Compound  Space group  Method  Shear modulus [GPa]  Young's modulus [GPa]
hexagonal CsTh₂Te₃  P6₃/mmc  r2SCAN meta-GGA  15  38
tetragonal CsRh₄Ge₃  P4/mmm  DFT (PBEsol)  32  81
tetragonal Sn₄Nb₈W₅O₃₉  P4  r2SCAN meta-GGA  63  162
triclinic Cs₁₅Na₅CoMo₉O₄₀  P1  r²SCAN+U  12  31